DFT results

With LAK, we obtain for Y2TaP3O (Immm, no. 71) (remark: doubtful: it includes the strain energy of another functional's geometry) a ΔE_f of -1.53 eV/atom.
Calculations on LaInS2 (R-3m, no. 166) (-3% biaxial strain in the (0001) plane) with PBEsol yield a harmonic average of the effective mass of holes over crystal directions of 0.346 m₀, a total energy per atom referenced to zero strain of 11.50 meV atom⁻¹ and a mean in-plane normal stress in the tension-positive convention of -2.152 GPa.
Calculations on orthorhombic zinc silicon nitride (+3% shear strain between [001] and [100]) with mBJ yield an average electron effective mass of 0.37 m₀.
Calculations on Ca5Tl4Sn (P4/mmm, no. 123) with HSE06 yield a cell volume per atom of 29.3 Å3/atom.
With revM06, we obtain for Al3BNP3 (Cm, no. 8) (+2% biaxial strain in the (010) plane) an E_onset (α = 10 μm⁻¹) of 4.349 eV, a reflectance R at λ = 589 nm of 21.15 %, a real part of the complex refractive index at 589 nm of 2.703, an Im(ñ) at 589 nm of 0.002, a real part of the complex refractive index at 193 nm of 3.645 and an Im(ñ) at 193 nm of 1.778.
Calculations on ZnSnH6 (R-3, no. 148) with PET-MAD-S 1.6 (machine-learned potential) (remark: doubtful) yield a cell volume per atom of 11.8 Å3/atom.
Calculations on YTiCu6 (Pmm2, no. 25) with r2SCAN+SOC yield a density of states within about 0.2 eV of the Fermi energy of 0.598 states/eV per atom.
Calculations on ZrTaNbSb (I4/mmm) with PBEsol (remark: without LO-TO splitting) yield a maximum zone-center phonon frequency (no LO-TO splitting) of 222 cm-1.
With r²SCAN, we obtain for wurtzstannite CZTS a median optical transition energy of 4.652 eV.
Calculations on MgCd2Sc6Pb3 (C2/m, no. 12) with MACE-MPA-0 (machine-learned potential) (remark: without LO-TO splitting) yield a maximum zone-center phonon frequency (no LO-TO splitting) of 240 cm-1.
Calculations on Li2MgSnS4 (Pc, no. 7) with PBEsol+U yield an average electron effective mass of 0.41 m₀.
Calculations on Y3FeIn5 (P-62m, no. 189) with r²SCAN (remark: not the ground state) yield a density of states within about 0.2 eV of the Fermi energy of 0.664 states/eV per atom, a spin polarization near E_F of -47.83 %, a highest spin moment of any atom of 2.710 μ_B and a local orbital moment on the most magnetic species of 0.198 μ_B.